Calculated properties

DD-PBE0 on HSE06 geometries gives substitutional tin on the silicon site next to substitutional arsenic on the silicon site in low quartz (SiO2) (charge 0, spin 1/2, about C1 symmetry, nucleus: As with 4 O at 1.74 to 1.83 Å, part of the defect and with the most spin) (remark: this charge is never the stable one) a quadrupole coupling constant e²qQ/h of ⁷⁵As of -98.6 MHz and a spin-up minus spin-down electron count in the atom's Voronoi cell of 0.445 electrons.
HSE06+D3(BJ)//r2SCAN+rVV10 gives a 4-atom Sn cluster on β-Si3N4(10-10) with 4.5 NH2 and 4.5 NH per nm² (lowest form found, unreacted with the surface) (remark: the same calculation in r2SCAN+rVV10 missed its lab check; may include a change of the surface itself) an average adatom–adatom binding energy per atom of the cluster, isolated-adatom reference (positive = attractive) of 1.16 eV, an E_bind per atom, free-atom reference (positive = stable) of 2.69 eV and a fragmentation energy into adsorbed clusters of 2 and 2 atoms of 1.91 eV.
B3LYP-D4/C-PCM predicts that H3PO4-mediated aqueous cleavage of the Si-O bond of SiF-O at one corner of the Si6O9 triangular-prism cluster, on its lateral edge, with H at the remaining corners (SiO2 model) (3 further explicit waters, etchant at 1 mol/L, associative path) (remark: this method missed its lab check; the vibrations don't confirm a saddle) has a Gibbs free energy at 25 °C of the upper point relative to the lower point (points taken from the ωB97M-V barrier) of 57.3 kJ mol⁻¹.
r2SCAN+rVV10 predicts that the reaction O-H* + O-Zr(NMe2)3* → (O)2Zr(NMe2)2* + HNMe2 (later ligand exchange; following O-H* + Zr(NMe2)4 → O-Zr(NMe2)3* + HNMe2; the grafted Zr is bonded to two O of the surface) on hydroxylated m-HfO2(-111) with 2.3 terminal and 2.3 bridging OH groups per nm² (1.31 nm² cell) (remark: this method missed its lab check on barriers; other bonds change too) has a reverse activation barrier measured from the adsorbed final state of 0.78 eV.
harmonic transition-state theory on r2SCAN+rVV10//rev-vdW-DF2 predicts that decomposition of adsorbed CHCHC to adsorbed C2H2 and adsorbed atomic carbon on the Rh(100) surface (remark: the same calculation in rev-vdW-DF2 missed its lab check on barriers) has a log₁₀ of the forward rate constant k_f (s⁻¹) at 200 °C of 10.8, a log₁₀ of the forward rate constant k_f (s⁻¹) at 300 °C of 11.2, a log₁₀ of the forward rate constant k_f (s⁻¹) at 400 °C of 11.5 and a log10 of the reverse rate constant in s⁻¹ at 300 °C, per site at unit coverages of -0.6.
ωB97M-V/SMD//B3LYP-D4 gives Sn–O bond cleavage in SnF3-OSn(OH)3 (a cluster model of SnO2) by H2O2 in aqueous solution with the reagent's O–O bond left intact (3 further explicit waters, etchant at 1 mol/L, a path on which the metal first binds the new group) (remark: this method missed its lab check; includes the metal's uptake of water; the metal may hold too few waters; forms with a further bridge, which can be much lower, were left out) a ΔG_PC relative to isolated reactants (T = 25 °C) of -120.4 kJ mol⁻¹.
DFT (PBEsol) gives the band of the rock of CH3 bonded to C (mixed with the rock of CH2 bonded to C and N; the lower in wavenumber of 2 such; 2 modes per cell) at the reacting site after the step N-H* + Hf(NEtMe)4 → N-Hf(NEtMe)3* + HNEtMe on NH2/H-terminated Si(100)-(2×1) (one of each per dimer, all NH2 on the same side of the dimer row) (1.2 nm² cell) (remark: not checked against measurements; the product may have lower forms) an IR intensity per cell with the field normal to the surface of 1.1 km/mol.
DFT (r2SCAN) gives fluorine at the Σ3 (111)[1-10] symmetric tilt grain boundary in fcc aluminum (one solute atom per 0.83 nm²) (remark: not checked against measurements) a free-surface segregation energy from its most stable form, off the lattice sites beside an empty Al site, in bulk Al (negative if bound) (solute at its most stable site on either fracture surface) of -1.62 eV.
HSE06 (relaxed in HSE06) gives amorphous indium gallium zinc oxide (In:Ga:Zn = 1:3:6 in atomic ratio) with interstitial oxygen (at a site where it rests at charge 0 as a peroxide ion, with O bonded to Zn at 1.92 Å, Zn at 1.95 Å, Zn at 2.24 Å, and O bonded to Zn at 1.98 Å, Zn at 2.10 Å) (remark: a learned potential made the glass; not checked against measurements, and a related check on crystals missed; one site in one model; includes a lasting rearrangement of the glass) a trap depth E_c − E_t (0/−) of 1.53 eV, a trap depth E_c − E_t (−/2−) of 1.36 eV, a trap level E_t − E_v (0/2−) of 1.46 eV, a trap level E_t − E_v (0/−) of 1.38 eV and a trap level E_t − E_v (−/2−) of 1.54 eV.
r2SCAN on r2SCAN+rVV10 geometries predicts that one H2O molecule in MgAl2O4 glass (at one cell's lowest site, centred 2.03 Å from the nearest atom of the undisturbed glass, closest contact H to O 1.47 Å) (remark: not checked against measurements; a learned potential made the glass; bonds of the glass change; for the intact gas, which may also react with the glass) has a gas insertion energy E_ins (w.r.t. the free gas, negative for binding) of -0.39 eV.
hybrid DFT (HSE06) gives substitutional carbon on the nitrogen site next to substitutional carbon on the nitrogen site in zinc-blende BN (charge +1, spin 1/2, about C2v symmetry, nucleus: B with 3 N at 1.51 to 1.53 Å, 1.93 Å from the atom with the most spin, mean of 2 alike) an e²qQ/h for ¹¹B of 2.55 MHz, a quadrupolar asymmetry parameter η_Q of 0.10, a spin-up minus spin-down electron count in the atom's Voronoi cell of 0.040 electrons, a s-orbital spin population in the atom's PAW sphere of 0.001 electrons and a p contribution to the site's PAW-sphere spin magnetisation of 0.023 electrons.
LAK on r2SCAN geometries predicts that an H atom (neighbours Zn at 1.65 Å (which has 3 O), Ga at 1.81 Å (5 O); nearest O at 2.43 and 2.70 Å) at interstitial H (charge -1; as H on metal; nearest metals Zn at 1.6 Å, Ga at 1.8 Å, Ga at 2.6 Å, Ga at 3.2 Å and In at 3.2 Å) in a-InGaZnO (In:Ga:Zn = 1:2:1) (remark: such values missed their lab check, which had only other elements; a learned potential made the glass; usually not the lowest form at this charge; includes a lasting rearrangement of the glass) has a ²H quadrupolar coupling constant (C_Q) of 0.067 MHz and a η_Q of 0.20.
r2SCAN+rVV10 on r2SCAN geometries gives an extra Ir atom in amorphous MgSiO3 (charge 0, mean over cells' lowest sites) (remark: not checked against measurements; a learned potential made the glass; the glass settled further in some cells) an insertion energy relative to bulk Ir of 3.93 eV and a solution energy with a gas-phase Ir atom as reference of -3.65 eV.
DD-r2SCAN gives substitutional gallium on the silicon site next to carbon on the silicon site in 4H-SiC (P63mc) (in its lowest form at each charge) (remark: not checked against measurements) a trace of the relaxation volume tensor for q = -1, E_F at the VBM of -5.4 Å3, a defect relaxation volume in charge state -1 at E_F = E_CBM of -5.9 Å3, a slope of defect formation energy vs. (001) biaxial tensile strain, charge state -1, Fermi level at VBM of 187 meV/%, a minimum ∂E_form/∂ε over orientations, uniaxial tension along [100] with lateral relaxation, charge state -1, Fermi level at E_v of 71 meV/% and an upper limit over orientations of the formation energy vs. tensile strain slope, uniaxial stress along [100], charge -1, Fermi energy at the valence band edge of 76 meV/%.
DD-r2SCAN gives the hydrogen interstitial next to substitutional silicon on the aluminum site in α-Al2O3 (net spin 1 μB at charge -1 and 0 μB at charge -2, in a metastable form at charge -1) (remark: it has rearranged away from the named sites; such values missed their lab check) a lattice relaxation energy in charge state -1, starting from the relaxed structure of charge state -2 of 2.31 eV, a Huang–Rhys factor on the q = -1 potential energy surface, starting from the q = -2 structure of 37, an effective mode energy in charge state -1, one-dimensional -1/-2 configuration coordinate of 58 meV, a lattice relaxation energy in charge state -2, starting from the relaxed structure of charge state -1 of 2.29 eV, a Huang–Rhys factor on the q = -2 potential energy surface, starting from the q = -1 structure of 33 and an effective mode energy in charge state -2, one-dimensional -1/-2 configuration coordinate of 64 meV.
RPBE ΔSCF on r2SCAN+rVV10 geometries gives a Co atom (in C6H5CoO; bonded to 6 C, and to 3 Cu of the surface) of the adsorbed product of the step CoCp(CO)2 → Co(C5H5)(CO)* + CO* on clean Cu(111) (coverage 1.14 per nm²) (remark: not checked against measurements; not fully relaxed in its magnetic state; the product may have lower forms; less sure for a transition metal in a compound) a core-level Co 2p3/2 binding-energy shift (relative to Co bonded to 7 C in gaseous CoCp(CO)2, after adding the adsorbate-free surface's work function) of -3.15 eV.
ωB97M-V/C-PCM//B3LYP-D4 predicts that the aqueous cleavage of the Ga-O bond of Ga(OH)2(H2O)-OZn(OH)(H2O)2 (a cluster model of an oxide of In, Ga, Zn or Sn, such as IGZO or ITO) by OH⁻ (3 further explicit waters, etchant at 1 mol/L, hydrolysis) (remark: this method missed its lab check; the metal has fewer neighbors than in many solids, so may react far more easily than its film; the metal may hold too few waters; ωB97M-V's barriers on metals are below measured ones; forms with a further bridge, which can be much lower, were left out) has a Δ‡G at 25 °C (greatest increase from the reactants or any preceding local minimum) of 26.7 kJ mol⁻¹ and a log10 of the Eyring rate constant per bond (s⁻¹) at 25 °C and 1 M etchant of 8.1.
harmonic transition-state theory on rev-vdW-DF2 gives the splitting of surface-bound SiHI into surface-bound SiI and one hydrogen adatom on the silicon/titanium-terminated (131) face of C54 TiSi2 (a-axis shortest, c-axis longest) (remark: this method missed its lab check on barriers) a log₁₀ of the forward rate constant k_f (s⁻¹) at 200 °C of 9.8, a log₁₀ of the forward rate constant k_f (s⁻¹) at 300 °C of 10.4, a log₁₀ of the forward rate constant k_f (s⁻¹) at 400 °C of 10.8 and a log10 of the reverse rate constant in s⁻¹ at 300 °C, per site at unit coverages of 9.8.
hybrid DFT (HSE06) gives a palladium substitutional in Ge (in its lowest form at each charge) (remark: the spin is unsure) a relaxation volume ΔV_rel of the 0 charge state of -1.9 Å3, a minimum dE_f/dε over defect orientations for biaxial tensile strain in the (001) plane, charge state 0 of -60 meV/%, a maximum dE_f/dε over defect orientations for biaxial tensile strain in the (001) plane, charge state 0 of 155 meV/%, a minimum ∂E_form/∂ε over orientations, uniaxial tension along [110] with lateral relaxation, charge state 0 of -30 meV/% and a dE_f/dε for uniaxial stress ∥ [110] (ε > 0 in tension, q = 0, max. over orientations) of 76 meV/%.
r2SCAN ΔSCF predicts that an O atom (bonded to 3 Hf at 1.98 to 2.13 Å; 3.4 Å from the defect's centre; 4.3 Å into the monoclinic HfO2(001) from the electrode's outer plane) at Nb on Hf's site (2.2 Å into the monoclinic HfO2(001) from the electrode's outer plane) in a stack of monoclinic HfO2(001) between Ti3AlC(001) electrodes (remark: atoms' shifts narrowly missed their lab check; one small model of the interface; the stack's own moments are left out; the oxide's binding energies are probably too high) has an O 1s BE (vs. E_F, calibrated to one measured line) of 531.13 eV.
RPBE on r2SCAN geometries gives dissolved La in Ta2C (P-3m1) (rich limits set by the pure elements or spontaneous vacancies, ignoring other compounds) (remark: the same calculation in r2SCAN missed its lab check) an equilibrium E_a for Ta-vacancy-assisted diffusion from the ground-state site, Ta-rich of 7.23 eV and a Q (V_Ta mechanism, equilibrium, C-rich, from the most stable site) of 6.24 eV.
RPBE//rev-vdW-DF2 gives AlH(N(CH3)2)2 adsorbed on Al/Cu-terminated θ-CuAl2(101) (remark: the same calculation in rev-vdW-DF2 missed its lab check on binding energies) a harmonic free energy of adsorption at 10 Pa and 200 °C of 0.68 eV, a harmonic free energy of adsorption at 10 Pa and 300 °C of 0.99 eV and a harmonic free energy of adsorption at 10 Pa and 400 °C of 1.30 eV.
DFT (r2SCAN) gives a Ga atom (bonded to 6 O; to 5 O without the defect; 3.90 Å from the defect) at interstitial H (charge -1; as H on metal; nearest metals Ga at 1.5 Å, Ga at 2.2 Å, Ga at 2.7 Å, Ga at 2.8 Å and Ga at 2.9 Å) in Ga2O3 in the amorphous phase (remark: such values missed their lab check; a learned potential made the glass; usually not the lowest form at this charge) a gallium-71 quadrupolar coupling C_Q of -10.5 MHz and a η_Q of 0.63.
optB88-vdW//rev-vdW-DF2 gives the reaction H2* → 2 H* on Al/Rh-terminated RhAl(110) precovered with 15.8 Al per nm² (1.01 nm² cell) (remark: the same calculation in rev-vdW-DF2 missed its lab check on clean surfaces' barriers; the surface itself rearranges) an energy barrier for the surface reaction from the adsorbed initial state of 0.89 eV, a reverse activation energy relative to the separately adsorbed products of 1.27 eV and a TS energy vs. gas-phase reactant of 0.82 eV.